{"compound": "ScPb2TaO6", "space_group": "I4/m", "system": "at 6 GPa", "method": "rev-vdW-DF2", "calculated smallest valence-to-conduction band gap at the same k-point [eV]": 2.427}
{"compound": "NiPt6Fe", "space_group": "P4/mmm", "system": "+1.5% biaxial strain parallel to (001)", "method": "EAM (force field)", "E(ε) − E(0) [meV/atom]": 4.683, "average in-plane stress (σxx + σyy)/2 (tensile > 0) [GPa]": 3.514}
{"compound": "Nb3Cr2Mo4", "space_group": "P-3m1", "method": "r2SCAN", "Hill-averaged shear modulus GH [GPa]": 89.88, "modulus of elasticity (Hill average) [GPa]": 238.7, "single-crystal elastic constant C11 [GPa]": 347.3, "single-crystal elastic constant C12 [GPa]": 160.8, "single-crystal elastic constant C13 [GPa]": 186.1, "single-crystal elastic constant C33 [GPa]": 322.2}
{"compound": "Gd2S2Te", "space_group": "P-3m1", "method": "r2SCAN", "net spin moment [Bohr magnetons per atom]": 2.80}
{"compound": "PbSrK2I6", "space_group": "Fm-3m", "method": "r2SCAN+D3(BJ)", "remark": "doubtful: it includes the strain energy of another functional's geometry", "heat of formation [eV/atom]": -1.60}
{"compound": "MoSr3O6", "space_group": "P2_1/c", "method": "r2SCAN", "lattice parameter a [angstrom]": 5.822, "lattice constant b [angstrom]": 6.078, "lattice constant c [angstrom]": 10.17, "mass density [g/cc]": 5.112, "⟨dNN⟩ [angstrom]": 2.092, "conventional-cell β [degrees]": 124.8}
{"compound": "Sn3Ga", "space_group": "Pm-3m", "method": "LDA", "remark": "doubtful", "mean magnitude of the group velocity on the Fermi surface [10⁵ m/s]": 8.780}
{"compound": "BiMgKF6", "space_group": "P312", "system": "at a pressure of 3 GPa", "method": "HSE06+BSE", "ground-state direct-exciton binding energy [eV]": 1.905, "E_opt (first bright exciton) [eV]": 4.040, "refractive index n at 589 nm with electron-hole interaction": 1.637}
{"compound": "ZnCd3Se2Te2", "space_group": "R3m", "method": "PBEsol", "calculated band gap [eV]": 0.20}
{"compound": "Zn3Ag7", "space_group": "C2/m", "method": "r2SCAN+D4", "mean atomic volume [Å³ per atom]": 16.1}
{"compound": "SnCu2SeS2", "space_group": "Cc", "method": "SOGGA", "heat of formation [eV/atom]": -0.31}
{"compound": "ScCsS2", "space_group": "P6_3/mmc", "system": "keeping the CsTmS2 lattice", "method": "PBEsol", "⟨dNN⟩ [angstrom]": 2.876, "mean Sc-site bond distance (CN = 6) [angstrom]": 2.673}
{"compound": "BeCdZn2TeSe3", "space_group": "Pm", "method": "r2SCAN", "CBM effective mass [m0]": 0.13}
{"compound": "PtSi4", "space_group": "Ccce", "system": "at a pressure of 2.5 GPa", "method": "PBEsol", "mean atomic volume [Å³ per atom]": 14.8}
{"compound": "VSiC2", "space_group": "P3m1", "method": "r2SCAN", "calculated band gap [eV]": 0.00}
{"compound": "Ag3Mo4", "space_group": "Fmmm", "method": "BEEF-vdW", "density of states within about 0.2 eV of the Fermi energy [states/eV per atom]": 0.777}
{"compound": "YGaI2Cl2", "space_group": "P-1", "method": "r2SCAN", "harmonic average of the effective mass of holes over crystal directions [m0]": 0.785}
{"compound": "ZnAg2SiO4", "space_group": "I-4", "method": "r2SCAN", "strong-absorption edge at α = 10 × 10⁴ cm⁻¹ [eV]": 3.899, "R(589 nm) [%]": 11.65, "real refractive index (589 nm)": 2.023, "Im(ñ) at 589 nm": 0.145, "real refractive index (193 nm)": 2.149, "Im(ñ) at 193 nm": 0.544}
{"compound": "Au", "space_group": "Fm-3m", "system": "+1.5% biaxial strain in the (111) plane", "method": "LDA", "remark": "doubtful", "E(ε) − E(0) [meV/atom]": 3.407}
{"compound": "Y2Ga2Ge2N", "space_group": "I4/mmm", "method": "MS2", "remark": "doubtful: it includes the strain energy of another functional's geometry", "heat of formation [eV/atom]": -0.58}
{"compound": "MnMoS4Cl", "space_group": "P4/nmm", "method": "r2SCANh", "net spin moment [Bohr magnetons per atom]": 0.00}
{"compound": "ZnPbS2O8", "space_group": "P-3", "system": "keeping the BaZnS2O8 lattice", "method": "HSE06", "CBM effective mass [m0]": 0.86}
{"compound": "CuAu2AsO4", "space_group": "P1", "method": "MS1", "remark": "doubtful: the gap is so narrow that the bands may be crossed or inverted", "calculated smallest valence-to-conduction band gap at the same k-point [eV]": 0.505}
{"compound": "RuMg2Ca", "space_group": "Cmcm", "method": "vdW-DF2", "density of states within about 0.2 eV of the Fermi energy [states/eV per atom]": 0.539}